Crystal & Space group & System & Functional & Remark & Result \\
\hline
Mo (molybdenum) & Im-3m & (100) cleavage through a layer of substitutional Sn on Mo sites, Sn coverage 2.52 atoms nm⁻² or 1 per 4 primitive 1×1 cells, no net cell charge, cleavage through a 1.58 Å interlayer gap & r2SCAN+rVV10 on r2SCAN geometries & not checked against measurements; r2SCAN probably overstates the clean faces' magnetism & ideal work of separation to form two relaxed surfaces 6.30 J/m2 \\
BeSe (beryllium selenide) & F-43m & cleavage along the (110) plane, cleavage across an interplanar gap of 1.83 Å, exposing Be and Se atoms on each side & PBEsol on rescaled r2SCAN geometries & not checked against measurements & work of cleavage into two relaxed (1×1) surfaces 1.252 J/m2; rigid decohesion energy (sum over both surfaces, no relaxation) 2.19 J/m2; rigid-block cohesive strength estimated at the separation of maximum traction in r2SCAN 16.2 GPa \\
TiO2 & P42/mnm & cleavage on the (111) plane, rutile-type structure, with a stepped cut in a cell of 5.46 × 10.69 Å at 102° & r2SCAN+rVV10 on r2SCAN geometries & not checked against measurements; may depend on the slab's thickness; the clean faces are a reconstruction, which may need heat to form & ideal work of separation to form two relaxed surfaces in the most favorable configuration found with r2SCAN 2.93 J/m2 \\
TaSi$_2$ (tantalum disilicide) & P6$_2$22 & cleavage along the (0001) plane, C40 phase, cleavage at an interlayer spacing of 2.19 Å, mixed Ta/Si termination on both faces & r2SCAN & not checked against measurements & work of cleavage into two relaxed (1×1) surfaces 5.02 J/m2; rigid decohesion energy (sum over both surfaces, no relaxation) 5.29 J/m2; σ$_{max}$ of the rigid traction–separation curve 39.4 GPa; separation δ at maximum traction 0.54 Å; unrelaxed work of separation per bond broken 1.09 eV \\
IrSi (iridium monosilicide) & Pnma & cleavage along the (101) plane, structure type: MnP, cell edges: b < a < c, plane spacing at cut: 0.98 Å, termination: Si (both sides) & PBEsol on rescaled r2SCAN geometries & not checked against measurements & work of cleavage into two relaxed (1×1) surfaces 4.12 J/m2; rigid decohesion energy (sum over both surfaces, no relaxation) 4.87 J/m2; rigid-block cohesive strength estimated at the separation of maximum traction in r2SCAN 36.6 GPa \\
Mo$_2$C (molybdenum hemicarbide) & Pbcn & cleavage along the (010) plane, ζ-Fe$_2$N type, a < c < b, cleaved between planes 1.54 Å apart, mixed Mo/C termination on both faces & RPBE on rescaled r2SCAN geometries & not checked against measurements & work of cleavage into two relaxed (1×1) surfaces 5.51 J/m2; rigid decohesion energy (sum over both surfaces, no relaxation) 6.57 J/m2; rigid-block cohesive strength estimated at the separation of maximum traction in r2SCAN 43.7 GPa \\
BeCu & Pm-3m & cleavage along the (211) plane, cleavage across an interplanar gap of 1.09 Å, exposing Cu and Be atoms on each side & r2SCAN & not checked against measurements & work of cleavage into two relaxed (1×1) surfaces 4.33 J/m2; rigid decohesion energy (sum over both surfaces, no relaxation) 4.73 J/m2; σ$_{max}$ of the rigid traction–separation curve 29.1 GPa; separation δ at maximum traction 0.6 Å; unrelaxed work of separation per bond broken 0.32 eV \\
TiAl & P4/mmm & cleavage on the (100) plane, L10 structure, cut between atomic planes 1.99 Å apart, with Ti and Al outermost on both sides & RPBE on rescaled r2SCAN geometries & not checked against measurements; may be of another magnetic state & work of cleavage into two relaxed (1×1) surfaces 3.03 J/m2; rigid decohesion energy (sum over both surfaces, no relaxation) 3.05 J/m2; rigid-block cohesive strength estimated at the separation of maximum traction in r2SCAN 19.8 GPa \\
ZrB$_2$ (zirconium boride) & P6/mmm & cleavage along the (10-10) plane, AlB$_2$ structure, stepped cut, in-plane cell dimensions 3.17 Å × 7.10 Å & r2SCAN+rVV10 on r2SCAN geometries & not checked against measurements; r2SCAN probably overstates the clean faces' magnetism & ideal work of separation to form two relaxed surfaces in the most favorable configuration found with r2SCAN 7.93 J/m2 \\
AlIr & Pm-3m & cleavage along the (111) plane, split across an interplanar gap of 0.86 Å, exposing aluminum on one face and iridium on the opposite face & r2SCAN & not checked against measurements; r2SCAN probably overstates the clean faces' magnetism & work of cleavage into two relaxed (1×1) surfaces 5.06 J/m2; rigid decohesion energy (sum over both surfaces, no relaxation) 5.63 J/m2; σ$_{max}$ of the rigid traction–separation curve 34.8 GPa; separation δ at maximum traction 0.6 Å; unrelaxed work of separation per bond broken 0.45 eV \\